A (101) film of Mg3Zr4 (about 9 Å thick ({771} on the underlying cubic axes)) was studied in DFT (PBEsol), where its vacuum work function equals 3.5 eV.
ordered Hf0.25Zr0.75PdCuIn in P-43m was studied in r2SCAN meta-GGA, where its calculated density equals 9.681 g/cm³, its avg. NN distance r_NN equals 2.791 Å, its a-axis lattice constant equals 6.487 Å, its average distance d_avg from Zr to the 8 nearest atoms equals 2.820 Å and its average distance d_avg from Hf to the 8 nearest atoms equals 2.776 Å.
Within r2SCAN+SOC, Sc6Cu5Zn intermetallic in Cmmm is found to have a density of electronic states g(E) within roughly 0.4 eV on either side of the Fermi level of 0.702 states/eV per atom.
Within r2SCAN meta-GGA, Cu2HfS2Se(001) in C2/m (13.3 Å film) is found to have an EA of 3.8 eV.
A neutral H_i center in Mn2Au9Ag intermetallic in P4/mmm (24-atom cell) was studied in SOGGA (remark: not the ground state), where its density of electronic states g(E) within roughly 0.4 eV on either side of the Fermi level equals 0.431 states/eV per atom, its spin polarization around the Fermi energy equals -35.99 %, its M_tot per cell equals 17.88 μB and its largest local spin magnetic moment μ_spin equals 4.108 μB.
An Ag_Cu center in Na5CuO2S in P4/mmm (1 in 4) was studied in WC, where its computed widest band gap in the vicinity of the Fermi level equals 1.586 eV and its computed energy separation between the highest filled and lowest empty states equals 1.586 eV.
A neutral Co-on-Al antisite (site 1 of 2) in IrCo5Al2 in Amm2 (32-atom cell, from the pure elements) was studied in r2SCAN meta-GGA (remark: doubtful: the cells may differ in a second way, such as a distortion that only some of them made, so their differences needn't come from the stated change), where its formation enthalpy equals 0.8 eV.
Within PBEsol+DMFT, the (110) surface of Ru2GeSi in Fm-3m (4.2 Å film) is found to have a long-time d-shell moment in the paramagnet (maximum over sites) of 0.178 μB, a largest instantaneous d-shell moment m_inst of 1.483 μB and a mass enhancement factor of 1.206.
Within HSE06 hybrid DFT, Al substituting for C in K2MgC2O6 in R-3m (1 in 8) is found to have a computed widest band gap in the vicinity of the Fermi level of 5.168 eV, a computed energy separation between the highest filled and lowest empty states of 0.605 eV and a largest local spin magnetic moment μ_spin of 0.262 μB.
Within OFR2, a neutral Al_i center in ordered Ga0.8Al0.2As0.6Sb0.4 in Cm (30-atom cell, from the pure elements) (remark: doubtful: it includes the strain energy of another functional's geometry) is found to have a formation enthalpy of 2.6 eV.
Within WC, cesium copper fluoride (CsCuF3) in I4/mcm (remark: doubtful: it includes the strain energy of another functional's geometry) is found to have a formation energy per atom of -2.0 eV atom⁻¹.
Within BEEF-vdW, the (11-20) facet of Co4PdNi intermetallic in P-6m2 (6.3 Å film) is found to have a density of electronic states g(E) within roughly 0.2 eV on either side of the Fermi level of 1.076 states/eV per atom, a spin polarization around the Fermi energy of -73.19 % and a largest local spin magnetic moment μ_spin of 1.923 μB.
VHf2TaC4 in R-3m was studied in DFT (PBEsol), where its computed electronic band gap equals 0.0 eV.
Within DFT (PBEsol), a neutral Sb_P center (next to 4 In) in ordered In0.8Ga0.2P0.6Sb0.4 in I-4m2 (30-atom cell, from the pure elements) is found to have a formation enthalpy of 0.3 eV.
Within MACE-MPA-0 (machine-learned potential), Co3PtCu5 intermetallic in Fmm2 is found to have a formation energy per atom of 0.1 eV atom⁻¹.
Within DFT (PBEsol), the (110) facet of Mg2ZrRh intermetallic in P4mm (9.2 Å film) is found to have a specific surface energy of 1.3 J m-2.
TiGeN2O in Cc was studied in AM05, where its m_h* (harmonic average over directions) equals 1.769 mₑ.
The (11-20) surface of Nb4AgSnC2 in P-6m2 (6.3 Å film) was studied in r2SCAN+D3(BJ), where its vacuum work function equals 3.7 eV.
Within DFT (PBEsol), the (110) surface of Au5Ag4Zn4 in I4/m (21.3 Å film) is found to have a density of electronic states g(E) within roughly 0.2 eV on either side of the Fermi level of 0.289 states/eV per atom.
Within HSE12s, the (010) facet of strontium ruthenium silicide (SrRuSi2) in P21/m (8.1 Å film) is found to have a density of electronic states g(E) within roughly 0.2 eV on either side of the Fermi level of 0.498 states/eV per atom.
Within WC, PtAg3 intermetallic in Pm-3m (remark: doubtful) is found to have a density of electronic states g(E) within roughly 0.4 eV on either side of the Fermi level of 0.307 states/eV per atom.
A (010) film of TiV6Mo5 (about 13 Å thick ({110} on the underlying cubic axes), with W for the outermost V) was studied in DFT (PBEsol), where its vacuum work function equals 4.9 eV.
Br substituting for Cl (site 5 of 5) in Li4CuCl5 in R3m (6.67% Br) was studied in DFT (PBEsol), where its computed widest band gap in the vicinity of the Fermi level equals 1.799 eV and its computed energy separation between the highest filled and lowest empty states equals 1.799 eV.
ordered SnS1.2Se0.8 in C2/m was studied in PET-OMat-S+D3(BJ) (machine-learned potential) (remark: without LO-TO splitting), where its highest phonon wavenumber at q = 0 (without LO–TO splitting) equals 314 cm⁻¹.
Within PBEsol+SOC, a Hf_Zn center in chalcopyrite ZnSiP2 in I-42d (1 in 8) (remark: doubtful) is found to have a M_tot per cell of 0.294 μB, a largest local spin magnetic moment μ_spin of 0.101 μB and a largest magnitude of the atomic orbital moment μ_L of 0.025 μB.
LaAu2Ge2 in Fmmm was studied in HSE06 hybrid DFT, where its computed electronic band gap equals 0.0 eV.
A (11-20)-oriented slab of lanthanum aluminum germanide (LaAl2Ge2) (about 8 Å thick, with Mg for the outermost La) was studied in DFT (PBEsol), where its avg. NN distance r_NN equals 2.607 Å, its separation of the outermost nuclei along the surface normal equals 6.705 Å and its distance from a substituted site to the nearest host atom in the film equals 2.757 Å.
The (010) surface of NaO3 in Imm2 (16.2 Å film) was studied in DFT (PBEsol), where its density of electronic states g(E) within roughly 0.2 eV on either side of the Fermi level equals 0.365 states/eV per atom.
Within mBEEF, a Hf_Zr center in zirconium titanium nitride (ZrTi2N3) in P-3m1 (1 in 8) (remark: doubtful: it includes the strain energy of another functional's geometry) is found to have a substitution energy E_sub of -0.1 eV.
An As_Se center in MgCd2SSe2 in Imm2 (1 in 10) was studied in PBE0-1/3, where its computed widest band gap in the vicinity of the Fermi level equals 2.195 eV, its computed energy separation between the highest filled and lowest empty states equals 2.195 eV, its M_tot per cell equals 1 μB and its largest local spin magnetic moment μ_spin equals 0.407 μB.
A Bi_Mo center (next to 6 Se) in a sheet of NbMo2Se4Te2 (1 in 6) was studied in r2SCAN+rVV10, where its vacuum work function equals 5.3 eV.
Within mBEEF, the (010) surface of wolframite-type ScNbO4 in P2/c (11.3 Å film) (remark: doubtful: it includes the strain energy of another functional's geometry) is found to have a specific surface energy of 0.9 J m-2.